First-principles data

## α-quartz SiO2(10-10) with 7.6 vicinal silanols per nm², etch step (*O)3Si(OH) + HF(g) + NH3(g) → (*O)3SiF + H2O(g) + NH3(g) (HF replacing OH, with NH3 as the proton's relay), 1.31 nm² cell
r2SCAN+rVV10 results
remark: the saddle covers only a later part of the step
zero-point energy correction to the TS energy with respect to the isolated reactants: 0.16 eV